We ran DFT-r2SCAN on CaO3 (Aea2) and found that its heat of formation is -1.6 eV/atom.
We ran SG4 on Rb2NbCl4Br2 (I4/mmm) and found that its heat of formation is -1.5 eV/atom.
We ran DFT-r2SCAN on K2Na2HgAs2 (No. 166) and found that its heat of formation is -0.5 eV/atom.
When NaAg3ZrS4 (No. 215) is calculated with DFT-r2SCAN, the heat of formation is -0.9 eV/atom.